With rev-vdW-DF2, we obtain for W<sub>3</sub>MoS<sub>8</sub> (P-6m2) a V/N of 18 Å³/atom.
Calculations on AlInN2 (Cm) (+1.5% biaxial strain in the (001) plane) with DFT-HSE06 yield a theoretical minimum vertical band gap of 2.313 eV. When Al0.5In0.5N (alloy, wurtzite, P63mc) is measured, the optical gap is 2.56 eV (film, sputtered on sapphire, degenerate n-type 10^20-10^21 cm-3, Burstein-Moss shifted).
Calculations on Ta<sub>9</sub>Co<sub>2</sub>S<sub>6</sub> (P-62m) (-1.5% (0001) biaxial strain) with DFT-PBE yield a theoretical electronic band gap of 0.0 eV.
With PET-OMAD-S (machine-learned potential), we obtain for monoclinic Pb3SSeTe (Cm, no. 8) a G<sub>Hill</sub> of 16.43 GPa, a VRH-averaged elastic modulus E of 43.15 GPa, a Hill-averaged Poisson ratio of 0.314, a polycrystalline P-wave velocity of 2.743 km/s, a transverse sound velocity v<sub>t</sub> of the polycrystalline aggregate of 1.429 km/s and a Debye temperature from elastic constants of 153.9 K.
Calculations on PbSnSe<sub>2</sub> (R-3m) (at p = 2 GPa) with DFT-PBEsol yield a cell parameter a of 4.211 Å, a lattice parameter c of 20.66 Å, a density of 7.597 g/cm3, a mean nearest-neighbour distance of 2.962 Å, a minimum first-shell coordination distance d<sub>min</sub> of Pb of 3.014 Å and a longest Pb bond length in the first coordination shell of 3.014 Å.
Calculations on GaAl2BN4 (P3m1) with DFT (LDA) yield a harmonic mean of the directional hole effective masses of 0.758 mₑ.
With DFT-PBEsol, we obtain for FeB-type YPt (uniaxial [001] strain of -2.4%) a V/N of 21 Å³/atom.
Calculations on Mo<sub>2</sub>SSe<sub>3</sub> (P-6m2) with HSE06@PBE yield a theoretical electronic band gap of 0.8 eV.
With MACE-MPA-0 (machine-learned potential), we obtain for TaRuIrCo (Pmmm) a lowest ω<sub>opt</sub>(Γ) (< 0 if imaginary) of 97.52 cm-1.
With DFT-PBE, we obtain for V2SeTe3 (P-3m1) (remark: doubtful: it includes the strain energy of another functional's geometry) a heat of formation of -0.4 eV atom⁻¹.
With DFT-r2SCAN, we obtain for Ta<sub>2</sub>WMoC<sub>4</sub> (Amm2) a mean density of states in a window of roughly ±0.2 eV centred on E<sub>F</sub> of 0.600 states/eV per atom.
Calculations on B20 manganese silicide with DFT-PBEsol yield a magnetic moment per atom of 0.5 Bohr magnetons per atom. When MnSi (P213) is measured, the saturation moment per atom is 0.2 μB (B20, spontaneous moment per Mn; helimagnetic in zero field).